DFT results

When oxygen incorporated on the chlorine sublattice in Cl6 Re1 Tl2 (Fm-3m) (1 out of 24) is calculated with PBEsol (remark: not the ground state), the net spin moment of the cell is 9 μB and the largest spin moment on one atom is 1.856 μB.

We ran PBEsol on Co1 Fe1 (R-3m) and found that its magnetic moment is 2.2 μB per atom. When Co1 Fe1 (Pm-3m) is measured, the saturation moment per atom is 2.5 μB (0 K).

When the (10-10) face of As1 Rh1 Sc1 (P-62m) (film thickness 5.7 Å) is calculated with HSE03, the computed band gap is 0.0 eV.

We ran r²SCAN on Hf6N5 (C2/m) and found that its density of states within about 0.4 eV of the Fermi level is 0.336 states/eV per atom.

We ran r²SCAN on a neutral nickel vacancy defect in Al5 Ni1 (I4/mcm) (48-atom supercell) and found that its density of states within about 0.4 eV of the Fermi level is 0.289 states/eV per atom.

When cadmium incorporated on the magnesium sublattice in Ag1 Ca1 La1 Mg1 (P4mm) (1 out of 8) is calculated with HSE06, the density of states within about 0.4 eV of the Fermi level is 0.685 states/eV per atom.

We ran EAM (force field) on Co2 Ni3 Pt5 (C2/m) and found that its volume is 13 Å³ per atom.

We ran r²SCAN+D3(BJ) on a neutral oxygen vacancy defect (next to 2 V and 1 W) in O8 Ti1 V1 W2 (P2/m) (24-atom supercell) (remark: not the ground state) and found that its density of states within about 0.4 eV of the Fermi level is 0.332 states/eV per atom, its spin polarisation near the Fermi level is 25.34 %, its net spin moment of the cell is 5.918 μB and its largest spin moment on one atom is 1.787 μB.